Computed values

WC gives CuScAlSe2Te2 [C2, no. 5] (remark: doubtful: it includes the strain energy of another functional's geometry) a formation energy per atom of -0.6 eV/atom.